First-principles data

CuCr3TiTe8 (R3m) by AM05 => magnetization M 0.6 μB/atom
MnHgF6 (R-3), neutral fluorine interstitial, 32-atom cell by GGA-PBEsol => M_tot per cell 13 μB, max. atomic spin moment m_s 2.473 μB
(110)-oriented AlRh2Mn surface (Fm-3m), 4.2 Å film by r2SCAN+rVV10 (remark: doubtful) => spin polarization P close to the Fermi level 27.14 %
(101)-oriented Mo4BSi surface (P4/mcc), 3.7 Å film by r2SCAN+SOC (remark: doubtful: it includes the strain energy of another functional's geometry) => E_surf 2.6 J m⁻²
Ti4NbCN4 (I4/mmm), (001) surface, 10.6 Å film by GGA-PBEsol => theoretical bandgap 0.0 eV
chalcopyrite CuGaSe2 (I-42d), Bi substituting for Se, 1 in 16 by HSE (remark: doubtful: it includes the strain energy of another functional's geometry) => substitutional energy 2.5 eV
CrMoAs2 (Pmc21), (010) surface, 6.2 Å film by r2SCAN+rVV10 => E_surf 2.6 J m⁻²
InGa5As6 (P-4m2), Si substituting for Ga (site 3 of 3), 1 in 20 by r²SCAN => substitutional energy 1.6 eV
BiInMg (Pnma) by HSE => theoretical bandgap 0.0 eV
(11-20)-oriented Cu2Nb surface (P6/mmm), 8.5 Å film by PET-OMAD-S (machine-learned potential) => E_surf 2.0 J m⁻²
Y2PTe (R-3m), neutral yttrium interstitial, 28-atom cell, from the pure elements by HSE (remark: doubtful: it includes the strain energy of another functional's geometry) => E_f 5.0 eV
(110)-oriented TaYN2O surface (Pmc21), 9.0 Å film by mBEEF => electron affinity 2.7 eV
SrIr2B2 (Fddd), neutral Ir vacancy, 30-atom cell by GGA-PBEsol => density of states within about 0.4 eV of the Fermi energy 0.248 states/eV per atom
(0001)-oriented Ni3Co4 surface (P63/m), 7.9 Å film by HSEsol => theoretical bandgap 0.0 eV
CdK2SiTe4 (I-42m) by r²SCAN => electron band mass 0.37 mₑ
(100)-oriented tetragonal perovskite cesium strontium chloride surface, 3.9 Å film by HSE12s => theoretical lowest direct band-gap energy E_dir 5.481 eV
MgO (Fm-3m), Rh substituting for Mg, 1 in 27 by r2SCAN+D3(BJ)-ATM => substitutional energy 6.0 eV
BaPtPdAl2 (Cmme), Sr substituting for Ba, 1 in 6 by r²SCAN => density of states within about 0.4 eV of the Fermi energy 0.539 states/eV per atom
Ir4TaCa2Si3 (P-4m2), neutral vacancy on the silicon sublattice (4-fold site), 30-atom cell, from the pure elements by GGA-PBEsol => E_f 3.1 eV
AgCu4Al2, (100) film, about 8 Å thick (on the ordered crystal's own axes), with Rh for the outermost Ag by r²SCAN => vacuum work function 4.3 eV
(100)-oriented SnNi2Zr2 surface (P42/mnm), 7.0 Å film by SOGGA => vacuum work function 3.7 eV
(101)-oriented Au4Sr5Ge surface (P4/mmm), 11.0 Å film by r2SCAN+SOC (remark: doubtful: it includes the strain energy of another functional's geometry) => E_surf 0.8 J m⁻²
Ti4N (Cmmm) by HSE => density of states within about 0.4 eV of the Fermi energy 0.414 states/eV per atom
(100)-oriented NiTiBaAs2 surface (I-4m2), 12.0 Å film by r2SCAN+rVV10 (remark: doubtful) => vacuum work function 3.9 eV
Pb2CoLaSi (Fmm2) by MACE-MPA-0 (machine-learned potential) => bulk modulus B 73 GPa
dihafnium silicide (I4/mcm), ruthenium on the hafnium site, 1 in 16 by GGA-PBEsol => density of states within about 0.4 eV of the Fermi energy 0.513 states/eV per atom
ordered Mn5Ge1.5Si1.5 (P-62m) by r²SCAN => density of states within about 0.4 eV of the Fermi energy 0.418 states/eV per atom, spin polarization P close to the Fermi level -22.75 %, max. atomic spin moment m_s 3.435 μB
TiBi4 (C2/c) by GGA-PBEsol => density of states within about 0.4 eV of the Fermi energy 0.686 states/eV per atom
SiGe5O12 (Cm) by MS2 (remark: doubtful: it includes the strain energy of another functional's geometry) => mixing energy relative to SiO2 and GeO2 in the Ibam structure 7.316 meV atom⁻¹
AlIn4GaP4As2 (Cm) by HSE => mixing energy relative to In5GaP4As2 and Al5GaP4As2 in the Cm structure 17.36 meV atom⁻¹
Ga4InNAs4 (Cm), neutral vacancy on the arsenic sublattice (site 4 of 4), 30-atom cell by SOGGA (remark: doubtful) => M_tot per cell 0.002 μB, max. atomic spin moment m_s 0.000 μB
(110)-oriented Pd2Sc3Mg surface (P4/mmm), 9.5 Å film by HSE => vacuum work function 3.6 eV